[PBEsol on HSE06 geometries] monoclinic HfO2 in P21/c, monoclinic, complex of a Si substitutional on Hf and a N interstitial defect, q = +2, S = 1/2, approximately C1 symmetry: total net spin on hafnium atoms = 0.04 electrons, total net spin on nitrogen atoms = 0.52 electrons, total net spin on oxygen atoms = 0.43 electrons, total net spin on silicon atoms = 0.01 electrons
[HSE06] HfZrO4 in Pc, La on Hf's site next to Y on Zr's site, polar orthorhombic phase, Hf and Zr in alternate (001) planes, charge -1, spin 1/2, about C1 symmetry (remark: this charge is never the stable one; the defect's images may have set the spin's place): total net spin on hafnium atoms = -0.03 electrons, total net spin on lanthanum atoms = 0.01 electrons, total net spin on oxygen atoms = 1.03 electrons, total net spin on yttrium atoms = 0.00 electrons, total net spin on zirconium atoms = -0.01 electrons
[HSE06] zircon-type HfSiO4, complex of a N substitutional on O and a N substitutional on O, q = +1, S = 1/2, approximately C1 symmetry (remark: a lower, rearranged state exists): total net spin on hafnium atoms = 0.04 electrons, total net spin on nitrogen atoms = 0.84 electrons, total net spin on oxygen atoms = 0.09 electrons, total net spin on silicon atoms = 0.04 electrons